First-principles data

Q: What does r²SCAN give for Co3MoSi4 [R3] (under biaxial strain of -1% in the (0001) plane)?
A: The a is 6.312 Å, the c lattice constant is 8.081 Å, the calculated density is 6.880 g/cm^3, the ⟨dNN⟩ is 2.301 Å, the smallest first-neighbour distance of cobalt is 2.283 Å and the distance from Co to its farthest first-shell neighbor is 2.883 Å.

Experiment gives unstrained KAlSiO4 (kaliophilite) a density of 2.65 g/cm³ (X-ray density).
Task: estimate the HSE result for KAlSiO4 [I-4] (-1.5% biaxial strain in the (001) plane).
Answer: a 5.259 Å, c lattice constant 7.718 Å, calculated density 2.461 g/cm^3, ⟨dNN⟩ 1.796 Å, smallest first-neighbour distance of potassium 2.756 Å and distance from K to its farthest first-shell neighbor 2.756 Å

Q: What does GGA-PBEsol give for Al2Co3Ti [P4/mmm]?
A: The a is 2.898 Å, the c lattice constant is 8.400 Å, the calculated density is 6.557 g/cm^3 and the ⟨dNN⟩ is 2.471 Å.

Task: estimate the r²SCAN result for GePb4Si7 [P3m1] (under an applied pressure of 8 GPa).
Answer: a 3.779 Å, c lattice constant 22.64 Å, calculated density 6.510 g/cm^3, ⟨dNN⟩ 2.428 Å, smallest first-neighbour distance of lead 2.526 Å and distance from Pb to its farthest first-shell neighbor 2.716 Å